Simulation summary

compound, system, method, remark, result
amorphous InGaZnO_x (In/Ga/Zn molar ratio 2/1/3), "O atom (of a hydroxyl; neighbours Zn at 2.06 Å (which has 4 O), Zn at 2.07 Å (4 O), In at 2.27 Å (5 O); H at 0.967 Å; 0.97 Å from the defect) at an O vacancy holding two H (charge +2; as one H on metal and a hydroxyl; the missing O was bonded to 3 In and 1 Zn; nearest metals In at 2.1 Å, In at 2.1 Å, Zn at 2.5 Å, In at 2.6 Å and Zn at 3.2 Å)", HSE06 ΔSCF on r²SCAN geometries, "a learned potential made the glass; without the cell's charged background, about 0.2 eV higher per unit of positive charge", core-level O 1s binding-energy shift (relative to its element's mean in the defect-free film) 1.91 eV
"decomposition Mo((CH3)3CN)2(N(CH3)2)2(a) → Mo((CH3)3CN)2(N(CH3)2)(a) + N(CH3)2(a) on pre-covered Mo(321), 9.0 NH nm⁻²", slab area 1.67 × 10⁻¹⁴ cm² per cell, harmonic transition-state theory on RPBE//rev-vdW-DF2, "the layer rearranges into a higher form than its reference, and a lower one may exist; the search may have missed a lower arrangement of the layer; any barrier to entering the layer is left out; may be too fast, as any rise to the separated fragments isn't counted", "log10 of the reaction probability per collision from the gas (300 °C, if the layer doesn't block it) -22.2"